First-principles data

Calculations on the fcc Pd(111)/rhombohedral ZnSnF6(01-12) interface with r2SCAN+rVV10 (remark: this method failed a lab check: work of separation) yield a separation work of 0.404 J/m2.
With r2SCAN+rVV10, we obtain for P-3m1 CaMg2Sb2(0001) on Pm-3m BaZrO3(110) a separation work of 1.04 J/m2, a smallest cross-interface atomic separation of 1.93 Å and a dipole potential step across the interface of 0.876 eV.
With r2SCAN+rVV10, we obtain for the cubic PbTe(100)/tetragonal SnO2(110) interface a separation work of 0.784 J/m2, a smallest cross-interface atomic separation of 2.45 Å and a dipole potential step across the interface of -1.24 eV.
Calculations on the fcc Ag(110)/rhombohedral AlF3(11-20) interface, coincidence cell 2 with r2SCAN+rVV10 (remark: this method failed a lab check: work of separation) yield a separation work of 0.296 J/m2.
With r2SCAN+rVV10, we obtain for the cubic Ge(100)/cubic MgSe(100) interface a separation work of 0.688 J/m2, a smallest cross-interface atomic separation of 2.80 Å and a dipole potential step across the interface of -0.0181 eV.
Calculations on Fm-3m Al(100) on P21/c NdCuS2(011) with r2SCAN+rVV10 (remark: this method failed a lab check: work of separation) yield a separation work of 1.05 J/m2.
Calculations on the rock-salt LaBi(100)/monoclinic Ag2SiS3(001) interface with r2SCAN+rVV10 (remark: this method failed a lab check: work of separation) yield a separation work of 1.03 J/m2.
With r2SCAN+rVV10, we obtain for the cubic ScAs(100)/trigonal Ta2C(0001) interface, coincidence cell 3 a separation work of 3.21 J/m2, a smallest cross-interface atomic separation of 2.64 Å and a contact potential difference Φ(ScAs) − Φ(Ta2C) of -0.706 eV.
With r2SCAN+rVV10, we obtain for Fm-3m MgO(100) on I4/mmm Cs2HgO2(001) a separation work of 0.221 J/m2, a smallest cross-interface atomic separation of 2.38 Å and a dipole potential step across the interface of 2.30 eV.
Calculations on the hexagonal Ta4AlC3(0001)/trigonal Te(10-10) interface with r2SCAN+rVV10 (remark: this method failed a lab check: work of separation) yield a separation work of 2.90 J/m2.
Calculations on the orthorhombic PbZrO3(011)/tetragonal BaTe2(101) interface with r2SCAN+rVV10 yield a separation work of 0.922 J/m2, a smallest cross-interface atomic separation of 2.43 Å and a dipole potential step across the interface of 0.708 eV.
With r2SCAN+rVV10, we obtain for the rhombohedral NaErS2(10-14)/cubic Si(110) interface, coincidence cell 3 a separation work of 0.764 J/m2, a smallest cross-interface atomic separation of 2.26 Å and a dipole potential step across the interface of -1.71 eV.
Calculations on Fm-3m Au(111) on R-3m Sb2Te2Se(0001) with r2SCAN+rVV10 (remark: this method failed a lab check: work of separation) yield a separation work of 0.671 J/m2.
With r2SCAN+rVV10, we obtain for Fm-3m Pt(111) on P63/mmc Ti2AlC(0001), fit 2 a separation work of 6.36 J/m2, a smallest cross-interface atomic separation of 2.44 Å and a contact potential difference Φ(Pt) − Φ(Ti2AlC) of 1.06 eV.
With r2SCAN+rVV10, we obtain for C2/m Zn2V2O7(021) on P-3m1 HfS2(0001) a separation work of 0.196 J/m2, a smallest cross-interface atomic separation of 2.84 Å and a dipole potential step across the interface of 0.117 eV.
With r2SCAN+rVV10, we obtain for the tetragonal RbAgO(100)/tetragonal CuInSe2(103) interface a separation work of 0.823 J/m2, a smallest cross-interface atomic separation of 2.04 Å and a dipole potential step across the interface of -2.41 eV.
Calculations on the cubic ZnSe(100)/orthorhombic LaAsTe(001) interface with r2SCAN+rVV10 yield a separation work of 0.765 J/m2, a smallest cross-interface atomic separation of 2.61 Å and a dipole potential step across the interface of 0.945 eV.
Calculations on I4/m Ga2Te5(100) on P-3m1 CaMg2Sb2(0001) with r2SCAN+rVV10 yield a separation work of 0.346 J/m2, a smallest cross-interface atomic separation of 2.89 Å and a dipole potential step across the interface of 0.539 eV.
Calculations on the rhombohedral Ni3S2(10-11)/hexagonal CaP(10-10) interface with r2SCAN+rVV10 (remark: this method failed a lab check: work of separation) yield a separation work of 1.58 J/m2.
With r2SCAN+rVV10, we obtain for the hexagonal LaSeF(10-10)/β-YSF(10-10) interface a separation work of 0.712 J/m2, a smallest cross-interface atomic separation of 2.22 Å and a dipole potential step across the interface of -0.550 eV.
With r2SCAN+rVV10, we obtain for the hexagonal AlN(0001)A/hexagonal MoS2(0001) interface a separation work of 0.791 J/m2, a smallest cross-interface atomic separation of 2.53 Å and a dipole potential step across the interface of 0.00315 eV.
With r2SCAN+rVV10, we obtain for Fm-3m CoSi2(111) on P-3m1 PdTe2(0001) a separation work of 0.910 J/m2, a smallest cross-interface atomic separation of 2.60 Å and a contact potential difference Φ(CoSi2) − Φ(PdTe2) of 0.0551 eV.
With r2SCAN+rVV10, we obtain for P42/mnm NiF2(110) on R-3m CuInO2(01-12) a separation work of 0.734 J/m2, a smallest cross-interface atomic separation of 2.14 Å and a dipole potential step across the interface of 1.08 eV.
Calculations on the trigonal Ta2C(01-11)/hexagonal K3As(10-10) interface, coincidence cell 2 with r2SCAN+rVV10 (remark: this method failed a lab check: work of separation) yield a separation work of 1.20 J/m2.
With r2SCAN+rVV10, we obtain for I4/mmm Sm2O2Te(101) on I41/amd TbPO4(100) a separation work of 0.762 J/m2, a smallest cross-interface atomic separation of 2.21 Å and a dipole potential step across the interface of -1.33 eV.
With r2SCAN+rVV10, we obtain for P42/nmc HfO2(101) on Immm Rb2PtS2(011) a separation work of 0.688 J/m2, a smallest cross-interface atomic separation of 2.70 Å and a dipole potential step across the interface of 2.53 eV.
With r2SCAN+rVV10, we obtain for the L12 HfIr3(100)/orthorhombic BaTiO3(100) interface (remark: this method failed a lab check: work of separation) a separation work of 3.35 J/m2.
Calculations on the cubic Ge(111)/emplectite BiCuS2(100) interface, coincidence cell 2 with r2SCAN+rVV10 yield a separation work of 1.62 J/m2, a smallest cross-interface atomic separation of 2.26 Å and a dipole potential step across the interface of 0.877 eV.
With r2SCAN+rVV10, we obtain for Pm-3n V3Sb(100) on P213 CoSi(100) a separation work of 3.51 J/m2, a smallest cross-interface atomic separation of 2.19 Å and a contact potential difference Φ(V3Sb) − Φ(CoSi) of -1.14 eV.
Calculations on Fm-3m K2O(111) on Fm-3m MgSe(100) with r2SCAN+rVV10 yield a separation work of 0.270 J/m2, a smallest cross-interface atomic separation of 3.31 Å and a dipole potential step across the interface of -0.917 eV.
With r2SCAN+rVV10, we obtain for the bcc Li(100)/cubic AlP(100) interface (remark: this method failed a lab check: work of separation) a separation work of 2.03 J/m2.
Calculations on the cubic Mo3Ge(100)/fcc Cu(110) interface, coincidence cell 4 with r2SCAN+rVV10 yield a separation work of 3.78 J/m2, a smallest cross-interface atomic separation of 2.38 Å and a contact potential difference Φ(Mo3Ge) − Φ(Cu) of -0.467 eV.